Computed values

Compound, Case, Theory, Remark, Harmonic frequency [cm-1]
α-cristobalite SiO2(101) with 4.9 single silanols per nm², "band of the scissor of OH2 bonded to Mg (one mode per cell) at the reacting site before the step Mg-O-H* + Hf(NMe2)4 → Mg-O-Hf(NMe2)3* + HNMe2 (earlier: MgCp2 binds at O-H and loses Cp as CpH, then H2O replaces the grafted group's Cp with OH, releasing CpH), 1.6 nm² cell", rev-vdW-DF2, "such values missed their lab check in r2SCAN+rVV10; other bonds also changed, which the equation doesn't show", 1581
bare Mo(110), "band of the umbrella of CH3 bonded to C (mixed with the antisymmetric deformation of CH3 bonded to C; the higher in wavenumber of 2 such; one mode per cell) at the reacting site before the step Et* + H* → C2H6 (earlier: C2H6 dissociates at a bond to H), 1.1 nm² cell", GGA-PBEsol, such values missed their lab check in r2SCAN+rVV10, 1557